HfCu2Ni (Pmn2_1) by SOGGA (remark: doubtful: it includes the strain energy of another functional's geometry) -> energy of mixing from HfNi3 and HfCu3 in the Pmmn structure 0.349 meV/atom
Hf2CuNi5 (Pmm2) by HSE06 hybrid DFT (remark: doubtful: it includes the strain energy of another functional's geometry) -> energy of mixing from HfNi3 and HfCu3 in the Pmmn structure -2.565 meV/atom